Simulation summary

DFT-PBE gives C$_2$NbW in R$\bar{3}$m (on the lattice of TaNbC2) a DOS within ~0.2 eV of E$_F$ of 0.458 states/eV per atom.